First-principles data

At the Stillinger-Weber (force field) level, Hg2ZnS2Se (space group I-4m2) shows a V/N of 24.1 A^3/atom.
At the HSE06 level, CdZnO2 (space group P3m1) (-1% biaxial strain in the (0001) plane) shows a calculated bandgap energy of 0.89 eV.
At the PBE level, W2MoSi6 (space group C2/m) (-1.5% biaxial strain in the (001) plane) shows a mean density of states in a window of roughly ±0.2 eV centred on EF of 0.090 states/eV per atom, an energy relative to the unstrained structure of 10.22 meV/atom and a ⟨σ∥⟩ (tension positive) of -8.091 GPa.
According to SevenNet-0+D3(BJ) (machine-learned potential), Pb2BiTaO6 (space group Amm2) (remark: without LO-TO splitting) has a top zone-centre optical mode of 784 cm⁻¹.